First-principles data

compound, case, theory, remark, stable charge state across the GaAs band gap [e]
As dangling bond (backed by two Ga) with Se in place of the As near the interface of Al2O3 on As-terminated GaAs(001), "at a depth of 0.7 Å in GaAs, measured from interface 1 between its upper As-terminated (001) face and Al2O3", DFT (r2SCAN), one site in one model; shallow levels aren't counted, 0.00